First-principles data

freestanding ZrO<sub>2</sub> membrane with (100) faces and 8 cation layers, derived from the polar oIII polymorph (Pca2_1), c as the polar axis, uptake of 2 H<sub>2</sub>O per surface in a 26 Å² cell by HSE06 on r2SCAN+rVV10 geometries (remark: this method missed its lab check; sensitive to the arrangement of H; the k-mesh can miss a band edge) → ionisation energy (from the bulk band edge, mean of both faces) 7.04 eV
a free-standing (010) film of 6 cation layers cut from polar orthorhombic (Pca21) Hf0.5Zr0.5O2, polar axis c, Hf and Zr in alternate planes, at -3% biaxial strain, bare by HSE06 on r2SCAN+rVV10 geometries (remark: not checked against measurements; the k-mesh can miss a band edge) → ionisation energy (mean of both faces) 8.37 eV, electron affinity (mean of both faces) 3.16 eV, calculated band gap (counting any surface states) 5.21 eV
(111)-cut slab of cubic HfO<sub>2</sub> (P-43m) with 5 cationic layers and vacuum on both sides, at -1.5% biaxial strain, bare, held to its symmetry by r2SCAN+rVV10 (remark: not checked against measurements; keeps its phase only while its symmetry is held; the k-mesh can miss a band edge) → ionisation energy (polarization's positive face) 7.22 eV, ionisation energy (polarization's negative face) 7.30 eV, electron affinity (polarization's positive face) 2.68 eV, electron affinity (polarization's negative face) 2.76 eV, calculated band gap (counting any surface states) 4.54 eV